substrate-free ZrO2 film with a thickness of 5 cation layers, cut parallel to the (111) plane of the polar Pca21 crystal, polar c axis, 1 O replaced with F (2 F per O) on each face of a 46 Å² surface cell by one-shot HSE06 on r²SCAN+rVV10 orbitals and geometries (remark: not checked against measurements; it may have no barrier to the lower form; only metastable; the k-mesh can miss a band edge) -> electron affinity χ of the positively poled surface, referenced to the bulk conduction band minimum 2.65 eV, χ (bulk CBM, P⁻ surface) 3.90 eV
freestanding (110)-oriented film of TiO2 in the α-PbO2 structure (Pbcn, 5 cation layers thick), orientation given in the axes of a 4.5 × 5.5 × 4.9 Å cell, both faces clean by r²SCAN+rVV10 (remark: not checked against measurements; the k-mesh can miss a band edge) -> electron affinity from the bulk CBM, averaged over both surfaces 4.47 eV
substrate-free Hf0.5Zr0.5O2 film with a thickness of 8 cation layers, cut parallel to the (110) plane of the polar Pca21 crystal, c is the polar axis, cation planes alternate between Hf and Zr, in-plane strain +1.5% (biaxial), nothing adsorbed by r²SCAN+rVV10 (remark: not checked against measurements; the k-mesh can miss a band edge) -> electron affinity from the bulk CBM, averaged over both surfaces 1.63 eV
substrate-free HfO2 film 12 cation layers thick, cut parallel to the (112) plane of the tetragonal P42/nmc crystal, clean slab with symmetry constraints, indexed to a 3.6 × 3.6 × 5.2 Å bulk cell by r²SCAN+rVV10 (remark: not checked against measurements; keeps its phase only while its symmetry is held; the k-mesh can miss a band edge) -> electron affinity from the bulk CBM, averaged over both surfaces 0.96 eV
a free-standing (11-20) film of 10 cation layers cut from wurtzite (P63mc) AlN, at -2% biaxial strain, bare by one-shot HSE06 on r²SCAN+rVV10 orbitals and geometries (remark: not checked against measurements; the k-mesh can miss a band edge) -> electron affinity from the bulk CBM, averaged over both surfaces 0.89 eV
(110)-cut slab of B1-MgO (Fm-3m) with 16 cationic layers and vacuum on both sides, before adsorption by r²SCAN+rVV10 (remark: not checked against measurements; the k-mesh can miss a band edge) -> electron affinity from the bulk CBM, averaged over both surfaces 0.08 eV
3-cation-layer α-Al2O3(11-20) slab (corundum, R-3c) in vacuum, orientation given in the axes of a 4.8 × 4.8 × 13.0 Å cell, both faces clean by HSE06 on r²SCAN+rVV10 geometries (remark: not checked against measurements; it may have no barrier to the lower form; only metastable; the k-mesh can miss a band edge) -> electron affinity from the bulk CBM, averaged over both surfaces 1.47 eV
free-standing rutile (P42/mnm) GeO2(101) slab with 6 cation layers, 2×1 supercell, 2 H2O adsorbed on each surface per 46 Å² cell by r²SCAN+rVV10 (remark: not checked against measurements; sensitive to the arrangement of H; the k-mesh can miss a band edge) -> electron affinity from the bulk CBM, averaged over both surfaces 4.82 eV